{"formula": "Ba2Pd3Sn4Ge", "sg": "P-4m2", "xc": "DFT (r2SCAN)", "⟨V_Bader⟩(Ba) [Å3]": 26.5, "⟨V_Bader⟩(Pd) [Å3]": 24.4, "⟨V_Bader⟩(Sn) [Å3]": 24.9, "⟨V_Bader⟩(Ge) [Å3]": 23.9}